Simulation summary

According to DFT-r2SCAN, Ba2AuBi (space group Cmcm) has a calculated density of 6.74 g/cc, a crystal binding energy relative to isolated atoms of 3.36 eV per atom and a DOS(EF) of 0.151 per eV per atom.

At the r2SCAN+rVV10 level, HgBiTlTe3 (space group No. 63) shows a calculated density of 8.44 g/cc, a signed distance to the hull of all other phases (positive above) of 21 meV atom⁻¹ and a crystal binding energy relative to isolated atoms of 2.46 eV per atom.

According to r2SCAN+U, Mn2Sr2O5 (space group No. 38) has a calculated density of 4.98 g/cc and a signed distance to the hull of all other phases (positive above) of 97 meV atom⁻¹.

According to DFT-r2SCAN, SiP2 (space group No. 111) has a calculated density of 2.72 g/cc, a signed distance to the hull of all other phases (positive above) of 132 meV atom⁻¹, a crystal binding energy relative to isolated atoms of 3.84 eV per atom and a DOS(EF) of 0.22 per eV per atom.

According to r2SCAN+rVV10, honeycomb RuBr3 has a calculated density of 5.39 g/cc, a signed distance to the hull of all other phases (positive above) of 5 meV atom⁻¹ and a crystal binding energy relative to isolated atoms of 3.18 eV per atom. Measurements on RuBr3 (phase not stated) find a density of 5.42 g/cm³.

According to DFT-PBE, Er2CuSi3 (space group Fmmm) has a calculated density of 7.30 g/cc, a signed distance to the hull of all other phases (positive above) of -44 meV atom⁻¹ and a DOS(EF) of 0.27 per eV per atom.

According to DFT-r2SCAN, Rb2O3(ClO4) (space group Pmn21) has a calculated density of 2.68 g/cc, a signed distance to the hull of all other phases (positive above) of 50 meV atom⁻¹ and a crystal binding energy relative to isolated atoms of 2.96 eV per atom.

According to DFT-r2SCAN, Li2CaH4 (space group Cmmm) has a calculated density of 1.26 g/cc.